r2SCAN+rVV10 on rescaled rev-vdW-DF2 geometries run on single Sn-for-Al substitution in the surface plane of RhAl(110) with mixed Al/Rh termination (remark: the same calculation in rev-vdW-DF2 missed its lab check on pure metals) finished: Sn-for-Al substitution energy vs. α-Sn(s) and Al(s) = -0.04 eV, segregation energy E_seg with respect to the same type of site at a depth of 4.3 Å (negative if this site is favoured) = -2.26 eV
r2SCAN+rVV10 on rescaled rev-vdW-DF2 geometries run on Al/Ni-terminated NiAl(110) with one Ni atom 4.2 Å below the surface replaced by B (remark: the same calculation in rev-vdW-DF2 missed its lab check on pure metals) finished: formation energy of substitutional B on the Ni site relative to BH3(g) − 3/2 H2(g) and ferromagnetic Ni(s) = 1.80 eV
BEEF-vdW on rescaled rev-vdW-DF2 geometries run on Ta-substituted tetragonal MoSi2(110) (one Mo site, 0.1 Å below the Mo/Si-terminated surface) (remark: the same calculation in rev-vdW-DF2 missed its lab check on pure metals) finished: substitutional formation energy E_form (Ta supplied by solid tantalum, Mo removed to solid molybdenum) = 0.37 eV, segregation energy E_seg with respect to the same type of site at a depth of 4.6 Å (negative if this site is favoured) = -0.10 eV
r2SCAN+rVV10 on rescaled rev-vdW-DF2 geometries run on F in place of one Ti atom 1.0 Å below the Si-terminated C49-TiSi2(021) surface, axes a < c < b, F relaxes off the site (remark: the same calculation in rev-vdW-DF2 missed its lab check on pure metals; the real surface would probably be partly covered by its own adatoms; metastable, as the impurity lies over 1 eV lower away from the site) finished: E_sub (F from HF(g) − ½H2(g), Ti to Ti(s)) = 2.95 eV, segregation energy E_seg with respect to the same type of site at a depth of 4.5 Å (negative if this site is favoured) = -1.37 eV
BEEF-vdW on rescaled rev-vdW-DF2 geometries run on Ta-substituted Ir(100) (one host atom replaced in the top layer) (remark: the same calculation in rev-vdW-DF2 missed its lab check on pure metals; the real surface reconstructs, unlike this one) finished: substitutional formation energy E_form (Ta supplied by solid tantalum, Ir removed to solid iridium) = -1.46 eV, segregation energy E_seg with respect to the same type of site at a depth of 3.8 Å (negative if this site is favoured) = 0.45 eV
r2SCAN+rVV10 on rescaled rev-vdW-DF2 geometries run on substitutional Mo at a site 3.7 Å below the Rh(100) surface (remark: the same calculation in rev-vdW-DF2 missed its lab check on pure metals) finished: substitutional formation energy E_form (Mo supplied by solid molybdenum, Rh removed to solid rhodium) = -0.80 eV
r2SCAN+rVV10 on rescaled rev-vdW-DF2 geometries run on Si-terminated PtSi(011) with one Pt atom 1.0 Å below the surface replaced by Mo, unit cell with b < a < c (remark: the same calculation in rev-vdW-DF2 missed its lab check on pure metals) finished: substitutional formation energy E_form (Mo supplied by solid molybdenum, Pt removed to solid platinum) = 1.44 eV, segregation energy E_seg with respect to the same type of site at a depth of 4.0 Å (negative if this site is favoured) = 0.50 eV
r2SCAN+rVV10 on rescaled rev-vdW-DF2 geometries run on one Br atom replacing one Si atom 6.1 Å under the Si-terminated (111) face of CoSi2 (remark: the same calculation in rev-vdW-DF2 missed its lab check on pure metals; the thin clean slab is slightly more stable with its upper planes slid) finished: E_sub (Br from HBr(g) − ½H2(g), Si to Si(s)) = 3.70 eV
BEEF-vdW on rescaled rev-vdW-DF2 geometries run on Al-terminated θ-CuAl2(001) with one Cu atom 1.0 Å below the surface replaced by In, off-site relaxation of In (remark: the same calculation in rev-vdW-DF2 missed its lab check on pure metals) finished: substitution energy of In for Cu (In referenced to gas-phase InH3 minus 3/2 H2, Cu to solid Cu) = -1.25 eV, segregation energy E_seg with respect to the same type of site at a depth of 3.5 Å (negative if this site is favoured) = -1.25 eV
rev-vdW-DF2 run on Ni in place of one Si atom in the top plane of the Si-terminated MnP-type RhSi(011) surface, unit cell with b < a < c (remark: this method missed its lab check on pure metals) finished: substitutional incorporation energy of Ni from its ferromagnetic elemental solid, with the displaced Si placed in solid Si = 2.25 eV, segregation energy E_seg with respect to the same type of site at a depth of 4.2 Å (negative if this site is favoured) = -0.42 eV
rev-vdW-DF2 run on B in place of one Si atom in the top plane of the Si/Ti-terminated TiSi(210) surface, axes b < c < a (remark: this method missed its lab check on pure metals) finished: substitution energy of B for Si (B referenced to gas-phase BH3 minus 3/2 H2, Si to solid Si) = 0.13 eV, segregation energy E_seg with respect to the same type of site at a depth of 5.0 Å (negative if this site is favoured) = 0.70 eV
rev-vdW-DF2 run on Ta_Ni in δ-Ni2Si(100) (Ni-terminated, 0.7 Å below the surface), unit cell with b < a < c (remark: this method missed its lab check on pure metals; the clean slab may be magnetic; a host atom moved far off its site) finished: incorporation energy of Ta in place of Ni with respect to crystalline Ta and ferromagnetic crystalline Ni = 1.48 eV
RPBE on rescaled rev-vdW-DF2 geometries run on Si-terminated IrSi(011) with one Ir atom 3.5 Å below the surface replaced by Zn, unit cell with b < a < c (remark: the same calculation in rev-vdW-DF2 missed its lab check on pure metals; a whole plane shifted sideways, so it may depend on the slab's size) finished: substitutional formation energy E_form (Zn supplied by solid zinc, Ir removed to solid iridium) = 0.93 eV
r2SCAN+rVV10 on rescaled rev-vdW-DF2 geometries run on stepped Mo(321) with one Mo atom at a depth of 4.0 Å replaced by B (remark: the same calculation in rev-vdW-DF2 missed its lab check on pure metals) finished: substitution energy of B for Mo (B referenced to gas-phase BH3 minus 3/2 H2, Mo to solid Mo) = 1.14 eV
PBEsol on r2SCAN geometries run on beryllium in place of an tantalum atom in amorphous Ta2N, sample mean, one value per site (remark: not checked against measurements; a learned potential made the glass) finished: substitutional energy with respect to bulk beryllium and bulk tantalum = 0.86 eV
BEEF-vdW on rescaled rev-vdW-DF2 geometries run on NiSi(010) slab with one Sn atom substituted at the Ni site 3.3 Å below its Ni/Si-terminated surface, unit cell with b < a < c (remark: the same calculation in rev-vdW-DF2 missed its lab check on pure metals; metastable, as a structure with a displaced host atom lies over 1 eV lower) finished: substitution energy (Sn taken from solid α-Sn, Ni returned to ferromagnetic solid Ni) = 3.79 eV, segregation energy E_seg with respect to the same type of site at a depth of 5.0 Å (negative if this site is favoured) = -0.15 eV
r2SCAN+rVV10 on rescaled rev-vdW-DF2 geometries run on Ni(100) (FM state) with B on one Ni site 3.4 Å deep (remark: the same calculation in rev-vdW-DF2 missed its lab check on pure metals) finished: formation energy of substitutional B on the Ni site relative to BH3(g) − 3/2 H2(g) and ferromagnetic Ni(s) = -0.20 eV, segregation energy E_seg with respect to the same type of site at a depth of 5.2 Å (negative if this site is favoured) = 0.08 eV
BEEF-vdW on rescaled rev-vdW-DF2 geometries run on Al-terminated RuAl(100) with one Ru atom 4.3 Å below the surface replaced by Ti (remark: the same calculation in rev-vdW-DF2 missed its lab check on pure metals) finished: substitutional formation energy E_form (Ti supplied by solid titanium, Ru removed to solid ruthenium) = -0.05 eV
RPBE on rescaled rev-vdW-DF2 geometries run on substitutional Ni at a site 2.5 Å below the Cu(110) surface (remark: the same calculation in rev-vdW-DF2 missed its lab check on pure metals) finished: substitutional incorporation energy of Ni from its ferromagnetic elemental solid, with the displaced Cu placed in solid Cu = 0.04 eV, segregation energy E_seg with respect to the same type of site at a depth of 3.7 Å (negative if this site is favoured) = 0.07 eV
RPBE on rescaled rev-vdW-DF2 geometries run on one S atom replacing one Si atom 1.4 Å under the Si-terminated (111) face of NiSi2 (remark: the same calculation in rev-vdW-DF2 missed its lab check on pure metals; metastable, as the impurity lies lower away from the site) finished: substitution energy of S for Si (S referenced to gas-phase H2S minus H2, Si to solid Si) = 1.82 eV, segregation energy E_seg with respect to the same type of site at a depth of 4.6 Å (negative if this site is favoured) = 0.18 eV
BEEF-vdW on rescaled rev-vdW-DF2 geometries run on Si in place of one Pt atom 4.6 Å below the Pt(111) surface (remark: the same calculation in rev-vdW-DF2 missed its lab check on pure metals) finished: substitutional formation energy E_form (Si supplied by solid silicon, Pt removed to solid platinum) = -1.28 eV
r2SCAN+rVV10 on rescaled rev-vdW-DF2 geometries run on Si-terminated NbSi2(10-12) with one Nb atom 0.7 Å below the surface replaced by Ti (remark: the same calculation in rev-vdW-DF2 missed its lab check on pure metals) finished: substitutional formation energy E_form (Ti supplied by solid titanium, Nb removed to solid niobium) = -0.01 eV, segregation energy E_seg with respect to the same type of site at a depth of 4.1 Å (negative if this site is favoured) = -0.12 eV
rev-vdW-DF2 run on Mg-substituted W(100) (one host atom replaced in the top layer) (remark: this method missed its lab check on pure metals) finished: substitutional formation energy E_form (Mg supplied by solid magnesium, W removed to solid tungsten) = -1.55 eV, segregation energy E_seg with respect to the same type of site at a depth of 4.6 Å (negative if this site is favoured) = -3.20 eV
r2SCAN+rVV10 on rescaled rev-vdW-DF2 geometries run on substitutional Pt at a site 2.4 Å below the Al(111) surface (remark: the same calculation in rev-vdW-DF2 missed its lab check on pure metals) finished: substitutional formation energy E_form (Pt supplied by solid platinum, Al removed to solid aluminum) = -1.90 eV